According to HSE06+D3(BJ), Pt2PdSe6 (P-31m, No. 162) (P-31m-type order, 67% pairs of dissimilar atoms) has a mean density of states in a window of roughly ±0.4 eV centred on E_F of 0.194 states/eV per atom.